| Formula | System | Theory | Remark | max. Xe depth relative to the highest host atom (positive below, negative above) [angstrom] | Minimum projectile–Pt separation during the impact [angstrom] | max. recoil KE of any Pt slab atom [eV] |
|---|---|---|---|---|---|---|
| clean (111) surface of platinum | one impact of a neutral 4 eV Xe atom, approach at 45° from perpendicular, extrapolated incoming path passing two first-layer Pt atoms at 0.97 and 1.34 Å, target temperature 0 K | r2SCAN molecular dynamics | one trajectory, not a mean | -1.98 | 2.40 | 0.33 |